DFT results

An In atom (bonded to 5 O at 2.07 to 2.32 Å) in amorphous In-Zn oxide (In:Zn = 5:1) (defect-free, quenched sample 6) was studied in LAK on r2SCAN geometries (remark: such values missed their lab check, which had only other elements; a learned potential made the glass), where its quadrupole coupling C_Q of ¹¹⁵In equals -244 MHz.

Within r²SCAN, an In atom (neighbours O at 2.08, 2.13, 2.18 and 2.29 Å; H at 1.81 Å; nearest metal In at 3.09 Å; 1.81 Å from the defect) at an O vacancy holding one H (charge +1; as H on metal; the missing O was bonded to 3 In and 1 Zn; nearest metals In at 2.0 Å, In at 2.3 Å, Zn at 2.6 Å, In at 2.7 Å and In at 3.6 Å) in amorphous In-Zn mixed oxide with a molar In-to-Zn ratio of 1:3 (remark: such values missed their lab check, which had only other elements; a learned potential made the glass; the sign means little, as η is near 1) is found to have a quadrupole coupling C_Q of ¹¹⁵In of -195 MHz and a field-gradient asymmetry η of 0.88.

Within r²SCAN, an In atom (bonded to 6 O; to 7 O without the defect; 2.52 Å from the defect) at an O vacancy (charge +2; the missing O was bonded to 4 In; nearest metals In at 2.2 Å, In at 2.4 Å, In at 2.5 Å, In at 2.7 Å and In at 3.6 Å) in amorphous In-Ga-Zn oxide (In:Ga:Zn = 4:1:1) (remark: such values missed their lab check, which had only other elements; a learned potential made the glass) is found to have a quadrupole coupling C_Q of ¹¹⁵In of 180 MHz and a field-gradient asymmetry η of 0.53.

Within HSE06 on r2SCAN geometries, an In atom (bonded to 6 O; 3.74 Å from the defect) at an O vacancy (charge +2; the missing O was bonded to 4 In; nearest metals In at 2.1 Å, In at 2.2 Å, In at 2.4 Å, In at 2.7 Å and In at 3.2 Å) in amorphous In-Ga mixed oxide with a molar In-to-Ga ratio of 2:1 (remark: such values missed their lab check, which had only other elements; a learned potential made the glass) is found to have a quadrupole coupling C_Q of ¹¹⁵In of 292 MHz.

Within LAK on r2SCAN geometries, an In atom (bonded to 6 O; 3.99 Å from the defect) at an O vacancy holding one H (charge +1; as H on metal; the missing O was bonded to 2 In and 2 Ga; nearest metals Ga at 1.9 Å, Ga at 2.2 Å, In at 2.4 Å, In at 2.4 Å and Zn at 3.5 Å) in amorphous In-Ga-Zn oxide (In:Ga:Zn = 2:3:1) (remark: such values missed their lab check, which had only other elements; a learned potential made the glass; the sign means little, as η is near 1) is found to have a quadrupole coupling C_Q of ¹¹⁵In of 127 MHz.

Within LAK on r2SCAN geometries, an In atom (bonded to 5 O at 2.06 to 2.27 Å) in amorphous In-Ga mixed oxide with a molar In-to-Ga ratio of 3:1 (melt-quench model no. 8, without defects) (remark: such values missed their lab check, which had only other elements; a learned potential made the glass) is found to have a quadrupole coupling C_Q of ¹¹⁵In of 383 MHz.

An In atom (bonded to 6 O; to 5 O without the defect; 2.67 Å from the defect) at interstitial H (charge +1; as a hydroxyl; nearest metals Zn at 2.4 Å, In at 2.7 Å, In at 2.7 Å, In at 2.8 Å and Zn at 2.9 Å) in non-crystalline In–Ga–Zn oxide with [In]:[Ga]:[Zn] = 2:1:2 was studied in LAK on r2SCAN geometries (remark: such values missed their lab check, which had only other elements; a learned potential made the glass), where its quadrupole coupling C_Q of ¹¹⁵In equals 195 MHz.

An In atom (bonded to 6 O at 2.07 to 2.51 Å) in non-crystalline In–Ga–Zn oxide with [In]:[Ga]:[Zn] = 3:2:1 (melt-quench model no. 4, without defects) was studied in LAK on r2SCAN geometries (remark: such values missed their lab check, which had only other elements; a learned potential made the glass), where its quadrupole coupling C_Q of ¹¹⁵In equals -322 MHz.

An In atom (bonded to 4 O; 3.30 Å from the defect) at interstitial H (charge -1; as H on metal; nearest metals In at 1.9 Å, In at 2.1 Å, Ga at 2.3 Å, Ga at 2.6 Å and In at 2.8 Å) in amorphous In-Ga-Zn oxide (In:Ga:Zn = 10:1:1) was studied in HSE06 on r2SCAN geometries (remark: such values missed their lab check, which had only other elements; a learned potential made the glass; usually not the lowest form at this charge), where its quadrupole coupling C_Q of ¹¹⁵In equals -272 MHz.

An In atom (neighbours O at 2.05, 2.06, 2.19 and 2.45 Å; H at 1.83 Å; nearest metal In at 3.12 Å; 1.83 Å from the defect) at an O vacancy holding one H (charge +1; as H on metal; the missing O was bonded to 4 In; nearest metals In at 2.0 Å, In at 2.3 Å, In at 2.4 Å, In at 2.8 Å and In at 4.0 Å) in In2O3 in the amorphous state was studied in r²SCAN (remark: such values missed their lab check, which had only other elements; a learned potential made the glass), where its quadrupole coupling C_Q of ¹¹⁵In equals -280 MHz and its field-gradient asymmetry η equals 0.43.

Within LAK on r2SCAN geometries, an In atom (bonded to 6 O at 2.03 to 2.30 Å) in amorphous In-Ga mixed oxide with a molar In-to-Ga ratio of 1:2 (melt-quench model no. 4, without defects) (remark: such values missed their lab check, which had only other elements; a learned potential made the glass) is found to have a quadrupole coupling C_Q of ¹¹⁵In of 214 MHz.

An In atom (bonded to 5 O; to 6 O without the defect; 3.64 Å from the defect) at an O vacancy (charge 0; the missing O was bonded to 1 In and 2 Zn; nearest metals Zn at 1.7 Å, In at 1.8 Å, Zn at 2.4 Å, In at 3.5 Å and In at 3.5 Å) in amorphous In-Zn mixed oxide with a molar In-to-Zn ratio of 2:1 was studied in HSE06 on r2SCAN geometries (remark: such values missed their lab check, which had only other elements; a learned potential made the glass; includes a lasting rearrangement of the glass), where its quadrupole coupling C_Q of ¹¹⁵In equals -154 MHz.

An In atom (bonded to 6 O; 3.43 Å from the defect) at interstitial H (charge -1; as H on metal; nearest metals In at 1.9 Å, Ga at 1.9 Å, Zn at 2.6 Å, Ga at 2.8 Å and Zn at 3.1 Å) in non-crystalline In–Ga–Zn oxide with [In]:[Ga]:[Zn] = 1:4:1 was studied in r²SCAN (remark: such values missed their lab check, which had only other elements; a learned potential made the glass; usually not the lowest form at this charge; includes a lasting rearrangement of the glass), where its quadrupole coupling C_Q of ¹¹⁵In equals 93 MHz and its field-gradient asymmetry η equals 0.56.

An In atom (bonded to 5 O at 2.07 to 2.25 Å) in amorphous In-Zn oxide (In:Zn = 1:2) (defect-free, quenched sample 6) was studied in LAK on r2SCAN geometries (remark: such values missed their lab check, which had only other elements; a learned potential made the glass), where its quadrupole coupling C_Q of ¹¹⁵In equals -236 MHz.

An In atom (bonded to 6 O; 2.91 Å from the defect) at interstitial H (charge -1; as a hydroxyl; nearest metals Zn at 2.6 Å, In at 2.7 Å, Ga at 2.8 Å, In at 2.9 Å and In at 2.9 Å) in amorphous In-Ga-Zn oxide (In:Ga:Zn = 5:1:6) was studied in r²SCAN (remark: such values missed their lab check, which had only other elements; a learned potential made the glass; it may ionize in a larger cell; metals trap two of the electrons, and in HSE06 such forms are almost never as stable as charge +1), where its quadrupole coupling C_Q of ¹¹⁵In equals 195 MHz and its field-gradient asymmetry η equals 0.61.

An In atom (with a share of the trapped electrons; neighbours O at 2.13, 2.29 and 2.35 Å; nearest metal Zn at 2.95 Å; 1.5 Å from the defect) at an O vacancy (charge 0; the missing O was bonded to 2 In and 2 Zn; nearest metals In at 1.5 Å, Zn at 2.0 Å, In at 2.5 Å, Zn at 2.5 Å and Zn at 3.3 Å) in amorphous In-Zn mixed oxide with a molar In-to-Zn ratio of 1:5 was studied in LAK on r2SCAN geometries (remark: such values missed their lab check, which had only other elements; a learned potential made the glass; includes a lasting rearrangement of the glass), where its quadrupole coupling C_Q of ¹¹⁵In equals -354 MHz and its field-gradient asymmetry η equals 0.39.

Within r²SCAN, an In atom (bonded to 5 O; 3.89 Å from the defect) at an O vacancy with one H 3.8 Å away (charge -1; as H on metal; the missing O was bonded to 1 Ga and 2 Zn; the metals nearest to the vacant site are In at 1.6 Å, In at 1.8 Å, Zn at 1.9 Å, Zn at 3.5 Å and In at 3.6 Å) in non-crystalline In–Ga–Zn oxide with [In]:[Ga]:[Zn] = 5:1:3 (remark: such values missed their lab check, which had only other elements; a learned potential made the glass; it may ionize in a larger cell; metals trap two of the electrons, and in HSE06 such forms are almost never as stable as charge +1) is found to have a quadrupole coupling C_Q of ¹¹⁵In of -190 MHz and a field-gradient asymmetry η of 0.71.

An In atom (bonded to 5 O; 3.78 Å from the defect) at interstitial H (charge +1; as a hydroxyl; nearest metals Zn at 2.4 Å, Ga at 2.7 Å, Zn at 2.8 Å, Ga at 2.8 Å and Zn at 2.9 Å) in a-InGaZnO4 at a low density of 5.53 g/cm³ was studied in HSE06 on r2SCAN geometries (remark: such values missed their lab check, which had only other elements; a learned potential made the glass), where its quadrupole coupling C_Q of ¹¹⁵In equals -197 MHz.

An In atom (bonded to 5 O; 3.58 Å from the defect) at an O vacancy holding one H (charge +1; as H on metal; the missing O was bonded to 2 In and 1 Ga; nearest metals Ga at 1.7 Å, In at 2.2 Å, In at 2.3 Å, In at 3.6 Å and In at 3.7 Å) in amorphous In-Ga oxide (In:Ga = 1:1) was studied in r²SCAN (remark: such values missed their lab check, which had only other elements; a learned potential made the glass), where its quadrupole coupling C_Q of ¹¹⁵In equals 144 MHz and its field-gradient asymmetry η equals 0.85.

Within HSE06 on r2SCAN geometries, an In atom (neighbours O at 2.02, 2.05, 2.07 and 2.16 Å; nearest metal Zn at 2.84 Å; 2.59 Å from the defect) at an O vacancy (charge +2; the missing O was bonded to 3 In and 1 Zn; nearest metals In at 2.5 Å, In at 2.6 Å, Zn at 2.7 Å, In at 2.9 Å and In at 3.4 Å) in non-crystalline In–Ga–Zn oxide with [In]:[Ga]:[Zn] = 3:1:1 (remark: such values missed their lab check, which had only other elements; a learned potential made the glass; the sign means little, as η is near 1) is found to have a quadrupole coupling C_Q of ¹¹⁵In of -266 MHz and a field-gradient asymmetry η of 0.91.

An In atom (bonded to 6 O; 3.81 Å from the defect) at an O vacancy holding two H (charge 0; as two H on metals; the missing O was bonded to 1 In, 2 Ga and 1 Zn; nearest metals Ga at 1.7 Å, Zn at 1.8 Å, In at 2.2 Å, Ga at 3.1 Å and In at 3.7 Å) in non-crystalline In–Ga–Zn oxide with [In]:[Ga]:[Zn] = 2:1:1 was studied in LAK on r2SCAN geometries (remark: such values missed their lab check, which had only other elements; a learned potential made the glass), where its quadrupole coupling C_Q of ¹¹⁵In equals -150 MHz.

An In atom (bonded to 5 O at 2.09 to 2.19 Å) in non-crystalline In–Ga–Zn oxide with [In]:[Ga]:[Zn] = 2:1:3 (melt-quench model no. 7, without defects) was studied in r2SCAN with semicore states (remark: such values missed their lab check, which had only other elements; a learned potential made the glass), where its quadrupole coupling C_Q of ¹¹⁵In equals 158 MHz.